1. amorphous In-Ga oxide (In:Ga = 3:1), O atom (bonded to 2 In and 1 Ga; 3.01 Å from the defect) at interstitial H (charge +1; as a hydroxyl; nearest metals Ga at 2.4 Å, In at 2.6 Å, In at 2.7 Å, In at 3.4 Å and In at 3.6 Å): HSE06 on r2SCAN geometries (remark: such values missed their lab check; a learned potential made the glass) ¹⁷O quadrupolar coupling constant C_Q 6.28 MHz